argentic fluoride in Immm, +1.5% biaxial strain in the (010) plane; vdW-DF-cx; density of states within about 0.2 eV of the Fermi level: 0.891 states/eV per atom; mean Fermi velocity: 1.512 10⁵ m/s; mean in-plane stress, positive in tension: 1.507 GPa
CuNi2AuIn2 in Cmmm, +1.5% uniaxial strain along [001]; DFT-PBEsol; density of states within about 0.2 eV of the Fermi level: 0.597 states/eV per atom; energy relative to the unstrained cell: 1.804 meV/atom; uniaxial stress, positive in tension: 2.429 GPa
SrBi<sub>2</sub>S<sub>4</sub> in R-3m, R-3m order with 20% unlike pairs; PET-OMat-S (machine-learned potential) (remark: doubtful: it includes the strain energy of another functional's geometry); energy relative to the R-3m order with 40% unlike pairs: 184.1 meV/atom
LiUO3 in R-3c; DFT-PBEsol (remark: without LO-TO splitting); top optical phonon: 709 cm-1